Simulation summary

MgZrCoIn (space group F-43m) by PBEsol => formation energy -0.2 eV per atom
Ti3Ru2Ir (space group I4/mmm), ordered, space group I4/mmm, 56% unlike pairs by OFR2 (remark: doubtful: it includes the strain energy of another functional's geometry) => formation energy -0.8 eV per atom
TaCoNi2Al4 (space group P4/mmm) by PBEsol => formation energy -0.4 eV per atom
NbCrMo2C2N2 (space group P-3m1) by r2SCAN => formation energy -0.4 eV per atom
Cs4Ag2AsP (space group Amm2) by PBEsol => formation energy -0.3 eV per atom
WPd2Pt (space group I4/mmm) by MACE-MPA-0 (machine-learned potential) => formation energy -0.1 eV per atom
KIBr2 (space group P63/mmc) by PET-MAD-S 1.6+D3(BJ) (machine-learned potential) (remark: doubtful: it relaxed to a cell whose proportions differ from the given one's by over 8%) => formation energy -1.2 eV per atom
NaCl-type UAs by r2SCAN => formation energy -1.1 eV per atom [observed: formation enthalpy -234.3 kJ/mol (298 K)]
La2Ag3Ni (space group Pmm2) by AM05 (remark: doubtful: it includes the strain energy of another functional's geometry) => formation energy -0.2 eV per atom
Hg2Cd6S7Se (space group P3m1) by SevenNet-0 (machine-learned potential) => formation energy -0.5 eV per atom
TiNi5 (space group Cmmm) by r2SCAN => formation energy -0.3 eV per atom
Ti6GeSb (space group Pm-3) by HSE06 (remark: doubtful: it includes the strain energy of another functional's geometry) => formation energy -0.4 eV per atom
FeCoNi (space group Amm2) by PBEsol => formation energy 0.0 eV per atom
Ta3Ir4Ag (space group P4/mmm) by SOGGA => formation energy -0.3 eV per atom
HfZr3Pb2As2 (space group P-3m1), ordered, space group P-3m1, 17% unlike pairs by HSE06 (remark: doubtful: it includes the strain energy of another functional's geometry) => formation energy -0.7 eV per atom
V2Co3Ni (space group C2) by PBEsol => formation energy -0.1 eV per atom